[mBEEF] intermetallic Ti₄Nb₃ (P2₁/m), neutral Ti-on-Nb antisite defect (site 2 of 3), 28-atom cell: DOS near EF (about ±0.4 eV) = 1.510 states/eV per atom
[GAM] La2RhSi3 (P6/mmm), neutral La-on-Rh antisite, 24-atom cell: DOS near EF (about ±0.4 eV) = 0.557 states/eV per atom
[rev-vdW-DF2] Ga₃Al₅N₇As (Cm), neutral interstitial Li atom, 32-atom cell (remark: doubtful: the cell may not be fully relaxed): DOS near EF (about ±0.4 eV) = 0.100 states/eV per atom
[EV93] SnGe₉ (tin germanide) (Imm2): DOS near EF (about ±0.4 eV) = 0.024 states/eV per atom
[r²SCAN+D3(BJ)+SOC] TaMoN (P4/nmm), B substituting for N, 1 in 8: DOS near EF (about ±0.4 eV) = 0.268 states/eV per atom
[r2SCAN] Y₆BiO₁₂ (yttrium bismuth oxide) (R3̄), S dopant on an O site (3-fold site), 8.33% S: DOS near EF (about ±0.4 eV) = 0.447 states/eV per atom
[HSE06] TiCuGeSi (P4/nmm), neutral Si-on-Cu antisite defect, 32-atom cell: DOS near EF (about ±0.4 eV) = 0.227 states/eV per atom
[HSE12s] ZrRh₅P (zirconium rhodium phosphide) (P4/mmm), neutral interstitial H atom, 28-atom cell: DOS near EF (about ±0.4 eV) = 0.486 states/eV per atom
[LDA] NiAs-type ScTe, B dopant on a Te site, 12.5% B: DOS near EF (about ±0.4 eV) = 0.622 states/eV per atom
[LDA] MgNi3 (P-4m2): DOS near EF (about ±0.4 eV) = 1.172 states/eV per atom
[rSCAN] Ti₂Ta₂AlC₃ (titanium tantalum aluminum carbide) (P3m1), N dopant on a C site (site 2 of 6), 16.7% N: DOS near EF (about ±0.4 eV) = 0.309 states/eV per atom
[PBEsol] Pd₇ZnAs₂Te₂ (I4/mmm), neutral Te-on-As antisite defect, 24-atom cell: DOS near EF (about ±0.4 eV) = 0.406 states/eV per atom
[HSE06] V2Al3 (C2/m), neutral V vacancy, 30-atom cell: DOS near EF (about ±0.4 eV) = 0.333 states/eV per atom
[r²SCAN+rVV10] Y₈SbTe₄Se₃ (R3̄m), neutral interstitial C atom, 32-atom cell: DOS near EF (about ±0.4 eV) = 0.359 states/eV per atom
[r²SCAN-L] SrIrRhO₆ (strontium iridium rhodium oxide) (P312): DOS near EF (about ±0.4 eV) = 0.621 states/eV per atom, spin polarization around the Fermi energy = 14.59 %, maximum spin magnetic moment on a single atom = 0.823 μ_B, energy relative to the composition-weighted average of SrIr₂O₆ and SrRh₂O₆ in their P3̄1m forms = -22.03 meV/atom
[r²SCAN+rVV10] YPdBC (P4/nmm), neutral B-on-C antisite defect, 32-atom cell: DOS near EF (about ±0.4 eV) = 0.201 states/eV per atom
[r2SCAN] Hf₂TiSi₂ (hafnium titanium silicide) (P4/mbm), neutral Ti vacancy defect, 30-atom cell: DOS near EF (about ±0.4 eV) = 0.685 states/eV per atom
[LDA] CoPdNi₂Si₄ (cobalt palladium nickel silicide) (Pm), Pt dopant on a Ni site (6-fold site), 25% Pt: DOS near EF (about ±0.4 eV) = 0.292 states/eV per atom
[TM] BaIr₂BP (I4mm), C dopant on a B site, 1 in 5: DOS near EF (about ±0.4 eV) = 0.274 states/eV per atom
[mTASK] intermetallic Ti₂NbSn (Ama2), neutral Sn-on-Ti antisite defect (site 2 of 2), 32-atom cell: DOS near EF (about ±0.4 eV) = 0.993 states/eV per atom
[MS-B86bl] Ti₄Si₂CN (P3̄m1), Ga dopant on a Si site, 1 in 8: DOS near EF (about ±0.4 eV) = 0.398 states/eV per atom
[HSE12] Ti₂SiGe₃ (C222), Al dopant on a Si site, 1 in 6: DOS near EF (about ±0.4 eV) = 0.275 states/eV per atom
[BEEF-vdW] LaAu6 (C2/c), neutral La-on-Au antisite (site 2 of 3), 28-atom cell: DOS near EF (about ±0.4 eV) = 0.397 states/eV per atom
[r2SCAN] Ni3O8 (R-3), S substituting for O (4-fold site), 1 in 24 (remark: not the ground state): DOS near EF (about ±0.4 eV) = 0.281 states/eV per atom, spin polarization around the Fermi energy = 88.02 %, net spin magnetic moment per cell = 12 μ_B, maximum spin magnetic moment on a single atom = 1.396 μ_B